first intermediate in the aqueous cleavage of the Si-O bond of SiH-O at a corner of the cage Si4O6, whose other corners bear H (a cluster model of hydrogen silsesquioxane) by OH⁻, 3 further explicit waters, etchant at 1 mol/L, associative path; at this point: adduct by B3LYP-D4/C-PCM → Si-O bond distance (bond to the leaving group) 1.780 Å
4H-SiC, F$_{i}$–F$_{C}$, 4H polytype, charge +1, spin 1/2, on the quasi-cubic site of C, about C1 symmetry, nucleus: F with 2 Si at 1.76 to 1.80 Å, part of the defect, 2.95 Å from the atom with the most spin by HSE (remark: probably depends on the cell's size) → Voronoi spin population of the atom 0.031 electrons, s-projected spin magnetization within the atom's PAW sphere 0.009 electrons, N$_p$↑ − N$_p$↓ in the atom's PAW sphere -0.003 electrons
gas-phase electron-impact dissociative ionization e + BCl$_2$(NSi$_2$H$_6$) → BCl(NSi$_2$H$_6$)⁺ + Cl + 2e by CCSD(T)//ωB97X-D3(BJ) (remark: not checked against measurements) → 0 K thermochemical limit for the reaction 11.31 eV
free-standing monolayer h-BN with a four-atom hole (one N and its three neighbours) whose 6 rim atoms are replaced by O, simulation cell: periodic layer of 68 atoms by r2SCAN+rVV10 → HOMO energy relative to the vacuum level -6.24 eV, absolute LUMO level on the vacuum scale -0.85 eV
pair of neutral F and Cr atoms in vacuum, lowest electronic state found, head-on collision, vs. center-of-mass energy by scalar-relativistic Hartree-Fock (remark: not checked against measurements) → apsis of the collision at 1000 eV 0.3873 Å, apsis of the collision at 3000 eV 0.2397 Å
a-In-Ga-O (cation ratio In:Ga = 1:5), O atom (bonded to 3 Ga; 3.57 Å from the defect) at interstitial H (charge -1; as a hydroxyl; nearest metals Ga at 2.5 Å, Ga at 2.5 Å, Ga at 2.7 Å, Ga at 3.0 Å and Ga at 3.1 Å) by HSE06 on r2SCAN geometries (remark: such values missed their lab check; a learned potential made the glass; metals trap two of the electrons, and in HSE06 such forms are almost never as stable as charge +1; includes a lasting rearrangement of the glass) → nuclear quadrupole coupling constant C_Q of ¹⁷O 7.59 MHz
cubic Mo in Im$\bar{3}$m, unsupported (110) film with a thickness of 1.12 nm, made, thickness: 5 atomic layers, adsorbate: N (ordered, top side only), coverage: 7.1 atoms/nm² by r²SCAN → electronic density of states D(E$_F$) per atom of the conducting material 0.589 states/(eV atom)
a-InGaZnO$_4$ at a low density of 5.53 g/cm³, Zn atom (bonded to 4 O; 2.96 Å from the defect) at interstitial H (charge +1; as a hydroxyl; nearest metals Zn at 2.5 Å, Ga at 2.7 Å, In at 2.8 Å, Zn at 2.9 Å and Zn at 3.0 Å) by r²SCAN (remark: not checked against measurements; a learned potential made the glass; without the cell's charged background, about 0.2 eV higher per unit of positive charge; with the core hole its sign may differ) → initial-state Zn 1s core-level binding energy shift relative to the Zn average in the defect-free film 0.27 eV, initial-state Zn 1s core-level binding energy shift relative to the same atom in the defect-free structure 0.01 eV